Simulation summary

SrCdP2O7 (#14); r2SCAN meta-GGA; net magnetic moment μ 0.00 μ_B/atom
Zn2GaSe3Br (P1); r2SCAN+rVV10; ΔEf -0.81 eV per atom